Computed values

Formula; Space group; Functional; Share of polar phonons in the pure crystal's scattering of electrons at 900 K [%]; Ratio of the best axis's peak power factor with electrons at 900 K by AMSET to the worst axis's at that doping; Peak power factor with electrons at 900 K by AMSET along the best axis [μW/(cm K²)]; Conductivity with 10¹⁹ electrons per cm³ at 900 K by AMSET [S/cm]; Mobility with 10¹⁹ electrons per cm³ at 900 K by AMSET [cm²/(V s)]
Cu4CdZnO8; P2/c; AMSET without the carriers' screening of phonons (r²SCAN's bands fitted to HSE06's, with spin-orbit coupling); 99; 1.2; 6.6; 4; 2
Sr3SnI2; Fddd; AMSET without the carriers' screening of phonons (r²SCAN's bands fitted to HSE06's, with spin-orbit coupling); 95; 1.3; 15.1; 21; 13